Density: calculated and measured

### Ag2HgS2 (P21/c)
| source | value | notes |
|---|---|---|
| experiment | 7.85 g/cm³ | imiterite |
| experiment | 7.846 g/cm³ | imiterite, calculated from cell, X-ray |
| r2SCAN+rVV10 | 6.95 g/cm³ | calculated |
| r²SCAN | 6.66 g/cm³ | calculated |

### NaCaAlF6·H2O (C2/c)
| source | value | notes |
|---|---|---|
| experiment | 2.98 g/cm³ | pachnolite, measured specific gravity |
| experiment | 2.965 g/cm³ | pachnolite, single crystal |
| experiment | 2.97 g/cm³ | pachnolite, calculated from X-ray cell |
| r²SCAN | 3.01 g/cm³ | calculated |

### face-centered cubic Pd
| source | value | notes |
|---|---|---|
| experiment | 12 g/cm³ | at STP |
| experiment | 12.01 g/cm³ | 293 K |
| experiment | 12.02 g/cm³ | cubic, 293 K |
| experiment | 11.97 g/cm³ | fcc, 293 K |
| GGA-PBEsol | 12.15 g/cm³ | calculated |
| r²SCAN | 11.8 g/cm³ | calculated |
| GGA-PBE | 11.54 g/cm³ | calculated |
| DFT-LDA | 12.46 g/cm³ | calculated |
| r2SCAN+rVV10 | 11.97 g/cm³ | calculated |

### Li3Sb (P63/mmc)
| source | value | notes |
|---|---|---|
| experiment | 2.96 g/cm³ | α, Na3As type, high-temperature modification |
| DFT-LDA | 3.234 g/cm³ | calculated |
| HSE06+D3 | 3.36 g/cm³ | calculated |

### Sr2MnWO6 (Fm-3m)
| source | value | notes |
|---|---|---|
| experiment | 6.59 g/cm³ | cubic, (NH4)3FeF6 type, calculated from lattice constant |
| GGA-PBEsol | 6.977 g/cm³ | calculated |

### PdAl (R-3)
| source | value | notes |
|---|---|---|
| experiment | 7.75 g/cm³ | rhombohedral, 298 K, X-ray density, X-ray diffraction |
| r²SCAN | 7.73 g/cm³ | calculated |
| r2SCAN+rVV10 | 7.79 g/cm³ | calculated |

### CuAlTe2 (I-42d)
| source | value | notes |
|---|---|---|
| experiment | 5.5 g/cm³ | chalcopyrite |
| r²SCAN | 5.24 g/cm³ | calculated |
| GGA-PBEsol | 5.334 g/cm³ | calculated |
| B3LYP | 4.94 g/cm³ | calculated |
| HSE06+D3 | 5.46 g/cm³ | calculated |
| HSE | 5.19 g/cm³ | calculated |

### ScP (Fm-3m)
| source | value | notes |
|---|---|---|
| experiment | 3.365 g/cm³ | NaCl type, powder, x-ray density |
| DFT-LDA | 3.57 g/cm³ | calculated |